## amorphous InGaZnO4 (cooled at 3 K/ps), In atom (bonded to 6 O; 3.15 Å from the defect) at interstitial H (charge -1; as H on metal; nearest metals In at 1.8 Å, Zn at 1.9 Å, Zn at 2.1 Å, Zn at 2.3 Å and In at 3.2 Å)
r2SCAN results
remark: not checked against measurements; a learned potential made the glass; usually not the lowest form at this charge; includes a lasting rearrangement of the glass; without the cell's charged background, about 0.2 eV higher per unit of positive charge; with the core hole its sign may differ
initial-state In 1s binding-energy shift (relative to its element's mean in the defect-free film): -0.18 eV
initial-state In 1s binding-energy shift (relative to the same atom without the defect): 0.08 eV